Task: estimate the r2SCAN result for WFe4Al3 [P4/mmm].
Answer: E_f -0.12 eV per atom

Task: estimate the r2SCAN result for GaSiP3 [Pnma, #62].
Answer: E_f -0.20 eV per atom